According to LDA, a (10-11) slab of intermetallic Ir3Zn2 [R-3m, #166] (9.4 Å film) has a workfunction of 5.2 eV.

According to HSE06, a Na_Li center in a sheet of Li2PdI6 (lithium palladium iodide) (1 in 8) has an IP of 6.8 eV.

According to HSE06, a (110) slab of intermetallic Pd2ZnIn [Fm-3m, #225] (11.1 Å film) (remark: doubtful: it includes the strain energy of another functional's geometry) has a surface formation energy of 1.0 J m-2.

According to EAM (force field), intermetallic ZrPtNi4 [F-43m, #216] has a bulk modulus K of 190 GPa.

According to rSCAN, IrBiSe [P213] has an optical absorption threshold at 10 per micron of 1.456 eV, a spectral reflectance at 589 nm of 55.11 %, a RI at 589 nm of 4.950, an imaginary part of the refractive index at 589 nm of 2.950, a RI at 193 nm of 1.700 and an imaginary part of the refractive index at 193 nm of 2.502.

At the PBEsol level, a neutral Y_Zn center in intermetallic YRuZn4 [F-43m, #216] (24-atom cell, from the pure elements) shows an energy of formation of 1.8 eV.

At the AM05 level, a (11-20) slab of Y3C2 (yttrium carbide) [R-3m, #166] (5.4 Å film) shows a density of electronic states g(E) within roughly 0.2 eV on either side of the Fermi level of 0.470 states/eV per atom.

According to HSE06, a 2D sheet of V2CdCl6 (vanadium cadmium chloride) [C2/m, #12] (1 layer) (remark: not the ground state; doubtful: it includes the strain energy of another functional's geometry) has an enthalpy of formation of -1.7 eV/atom.

At the PBEsol level, the (100) surface of CoPt2Ni [I4/mmm] (7.5 Å film) shows a workfunction of 5.3 eV.

According to SevenNet-l3i5 (machine-learned potential), intermetallic Mg2Pd5Ag2Au3 [C2/m, #12] has an enthalpy of formation of -0.4 eV/atom.

According to r2SCAN, Bi3SrBa3LiO12 [R-3m, #166] has an enthalpy of formation of -2.0 eV/atom.

At the r2SCAN level, a (110) slab of intermetallic Ir3Ga2Al [P4/mmm, #123] (8.5 Å film) (remark: doubtful) shows a density of electronic states g(E) within roughly 0.2 eV on either side of the Fermi level of 0.426 states/eV per atom.

At the rVV10 level, a 2D sheet of ZrSnS4 (zirconium tin sulfide) [Pmc2_1, #26] (1 layer) shows an electron affinity χ of 6.5 eV.

According to DD-r2SCANH, a Nb_Ge center in Sr2GeO4 [P2_1/c, #14] (1 in 4) has a calculated largest eigenvalue gap in the neighborhood of the Fermi level of 3.498 eV, a calculated E_LUMO − E_HOMO of 2.816 eV, a cell spin magnetic moment of 1 μB and a maximum site-projected spin moment of 0.696 μB.

According to r2SCAN+rVV10, a 2D sheet of Hf3Se2 (hafnium selenide) [I4/mmm, #139] (3 layers) has a calculated Eg of 0.0 eV.

At the HSE06+D3(BJ) level, a 2D sheet of Te2Se [R3m, #160] (2 layers) (remark: doubtful) shows an electron affinity χ of 5.3 eV.